Calculated properties

Calculations on the (01-1) Cu3Nb2O8 surface (P-1) with r2SCAN+U yield an E_surf of 0.79 J/m^2.
Calculations on the (310) Nd3Ni3Bi4 surface (I-43d) (without spin polarization) with r²SCAN yield an E_surf of 0.97 J/m^2.
With r²SCAN, we obtain for the (0001) surface of Ta5N6 (P63/mcm) an E_surf of 2.40 J/m^2.
With r²SCAN, we obtain for the (11-1) LiCd2InSe4 surface (Cm) an E_surf of 0.36 J/m^2.
Calculations on the (211) L10 MnPd surface with r²SCAN yield an E_surf of 1.86 J/m^2.
Calculations on the (311) ordered In0.875Ga0.125P surface (F-43m) with r2SCAN+rVV10 yield an E_surf of 1.02 J/m^2.
With r2SCAN+rVV10, we obtain for the (31-1) Pb5Bi4 surface (C2/m) an E_surf of 0.44 J/m^2.
With r²SCAN, we obtain for the (312) Ru2WSi surface (I4/mmm) (remark: perhaps lowered by a distortion) an E_surf of 1.50 J/m^2.
Calculations on the (10-17) Sc3Fe8Al surface (R3m) with r²SCAN yield an E_surf of 2.10 J/m^2.
With r²SCAN, we obtain for the (11-1) β-niobium oxynitride surface an E_surf of 1.31 J/m^2.
Calculations on the (311) facet of ErAl2 (erbium dialuminide) (Fd-3m) with r²SCAN yield an E_surf of 1.45 J/m^2.
Calculations on the (101) surface of Mg2ZnS3 (Cc) with r²SCAN yield an E_surf of 0.63 J/m^2.
Calculations on the (113) Pd4Ge surface (P-1) with RPBE yield an E_surf of 1.02 J/m^2.
With r²SCAN, we obtain for the (001) Tm3Mg2Al surface (P4/mmm) an E_surf of 1.06 J/m^2.
With r²SCAN, we obtain for the (101) HoNi4Zn8 surface (I4/mmm) (without spin polarization) an E_surf of 1.58 J/m^2.
Calculations on the (10-11) ScNi5 surface (P6/mmm) with r²SCAN yield an E_surf of 2.22 J/m^2.
Calculations on the (221) surface of ZrNi2Rh (Cmcm) with r²SCAN yield an E_surf of 2.30 J/m^2.
With r²SCAN, we obtain for the (010) surface of Zn2Sn2AsP3 (C2) an E_surf of 0.87 J/m^2.
Calculations on the (10-13) TiPtAl surface (P6_3/mmc) with r²SCAN yield an E_surf of 1.74 J/m^2.
Calculations on the (310) surface of Hf3PSe3 (I4132) with r2SCAN+rVV10 yield an E_surf of 0.95 J/m^2.
Calculations on the (011) Ti6Mn5Al surface (Immm) with r²SCAN yield an E_surf of 2.00 J/m^2.
Calculations on the (110) alpha-Sr2GeN2 surface with r²SCAN yield an E_surf of 0.67 J/m^2.
Calculations on the (130) surface of MgTi2O4 (Cmcm) with r²SCAN yield an E_surf of 1.26 J/m^2.
With r2SCAN+rVV10, we obtain for the (113) Ti2AlSi3 surface (Amm2) an E_surf of 1.93 J/m^2.